DFT results

Q: What does r²SCAN give for NpAgLi2Se4 in P2/m?
A: The mean Li Bader volume is 3.9 Å3, the mean Ag Bader volume is 18.6 Å3, the mean Np Bader volume is 19.8 Å3 and the mean Se Bader volume is 32.4 Å3.

Q: What does r²SCAN give for HfCu5Au6 in Immm?
A: The V_zz at the Hf nucleus is 3.08 ×10²¹ V/m², the η_Q(Hf) is 0.98, the size of the Hf NMR quadrupolar coupling C_Q is 251 MHz and the Hf NQR frequency ν_NQR (highest line) is 48.2 MHz.

Task: estimate the r²SCAN + SOC result for Ni2CoCr in I-4m2.
Answer: Cr orbital moment for magnetization along the c axis 0.003 μB and m_orb(Cr) for M ∥ a -0.001 μB

Q: What does r²SCAN+rVV10 give for tungsten(VI) oxytetrabromide in I4?
A: The rms thermal displacement of W atoms parallel to c at 298 K is 0.076 angstrom, the rms displacement of W perpendicular to c at 298 K is 0.115 angstrom, the rms thermal displacement of O atoms parallel to c at 298 K is 0.080 angstrom, the rms displacement of O perpendicular to c at 298 K is 0.136 angstrom, the rms thermal displacement of Br atoms parallel to c at 298 K is 0.146 angstrom and the rms displacement of Br perpendicular to c at 298 K is 0.134 angstrom.

Q: What does r²SCAN + SOC give for CoFe3 in P2/m?
A: The magnetocrystalline anisotropy K is 0.049 MJ/m³, the magneto-crystalline anisotropy energy E_MCA is 0.0035 meV per magnetic atom, the anisotropy field B_a is 0.049 T, the magnetic hardness parameter is 0.10 and the theoretical limit of the magnetic energy product (BH)_max is 95 kJ/m³.

Task: estimate the r²SCAN + SOC result for Pd9MnCr2 in P4/mmm.
Answer: magnetocrystalline anisotropy K -0.13 MJ/m³ and magneto-crystalline anisotropy energy E_MCA -0.047 meV per magnetic atom

As measured, ZrCl3 (phase not stated) has a formation enthalpy of -1.94 eV/atom (single crystal, 298.15 K).
Task: estimate the RPBE result for zirconium trichloride in P6_3/mcm.
Answer: E_f -1.8 eV per atom

Task: estimate the r²SCAN shifted to the HSE06 gap result for Pu2PaBa3O9 in C2/m.
Answer: α_dir(589 nm) 13 per μm

Task: estimate the r²SCAN+rVV10 result for sulvanite-type copper vanadium selenide (110) on top of tetragonal CdZnTe2(100) [zincblende (110)].
Answer: work of separation W_sep 0.43 J m⁻²

Q: What does r²SCAN with HSE06 band edges give for a native germanium interstitial in CaGe2O5 in Pbam (in the growth that favours it most) (remark: further charges may be stable)?
A: The defect formation energy with E_F halfway between the VBM and CBM is 2.65 eV.

Task: estimate the r²SCAN + SOC result for FePd4Cu3 in P4/mmm.
Answer: magnetocrystalline anisotropy K 0.042 MJ/m³ and magneto-crystalline anisotropy energy E_MCA 0.028 meV per magnetic atom

Task: estimate the HSE06 + SOC result for holes in ReP3 in Pnma.
Answer: highest power factor normalised by the relaxation time at 600 K with a Seebeck coefficient of magnitude no less than 100 microvolts per K 9.9 ×10¹⁰ W/(m K² s)

Task: estimate the r²SCAN result for ZnLa4N2 in Cmcm.
Answer: volume 24 A^3/atom

Q: What does r²SCAN give for CrGeOS in P1?
A: The effective electron mass at 10° to the c direction is 0.47 m₀, the electron m* at 10° relative to the a axis is 1.1 m₀ and the effective mass of electrons (3° from the normal to the a–c plane) is 4.6 m₀.

Task: estimate the r²SCAN result for CeCu2Al5 in Immm.
Answer: interband ε_2 at 0.5 eV 59, interband ε_2 at 0.75 eV 49, interband ε_2 at 1 eV 39, interband ε_2 at 1.25 eV 33, interband ε_2 at 1.5 eV 30 and interband ε_2 at 2 eV 33

Q: What does r²SCAN give for Al on InGaAs2(001)?
A: The interfacial energy is 0.60 J m⁻².